Simulation summary

YFCl2 (P6_3/mmc, #194), fixed YFBr2 cell by DFT (LDA) => calculated smallest direct gap 4.432 eV
Mn2FeSn3 (Cmmm) by DFT-PBEsol => B0 122 GPa
In3P2As (P-3m1), +1% uniaxial strain along [0001] by DFT-HSE06 => electronic DOS in a window of about ±0.2 eV centered on the Fermi energy 0.356 states/eV per atom
Ca2O2Cl3 (C2/m) by DFT-HSE06 => calculated energy band gap 0.0 eV
SnCsH (Ama2, #40), [010], [100] shear strain component = +0.75% by GW (G0W0@r2SCAN) => calculated smallest direct gap 1.563 eV
Zn2MgCaBa2Se6 (C2/m, #12) by DFT-PBEsol (remark: without LO-TO splitting) => highest phonon wavenumber at q = 0 (without LO–TO splitting) 256 cm-1
InCdZnPN4 (Pc, #7) by DFT-PBEsol => transverse wave speed cT in a polycrystalline solid 3.345 km s⁻¹, θD^el 482.3 K
Mg2Sc4Pd3Zn3 (Imm2) by DFT-r2SCAN => mean bond length at the Mg site for 8-fold coordination 2.855 Å
PbZr2GeS6Se2 (Cm, #8), (100) biaxial strain, ε = +0.5% by rVV10 => calculated energy band gap 0.6 eV
Ni3Si (Pm-3m) by vdW-DF-cx => calculated energy band gap 0.0 eV [experiment: band gap = 0 eV (metallic, no gap)]
RhYTe (F-43m, #216) by DFT-r2SCAN => lattice parameter a 6.504 Å, volumetric mass density 7.713 g cm⁻³, mean NN distance 2.816 Å, minimum distance from Te to its nearest neighbors 2.816 Å, distance from Te to its farthest first-shell neighbor 2.816 Å
InAlSc2O6 (P2_1/c, #14) by DFT-r2SCAN => minimum optical phonon frequency ω_min at the Γ point (imaginary modes negative) 90.79 cm-1, ε∞ (isotropic average) 4.316, direction-averaged n(0) 2.077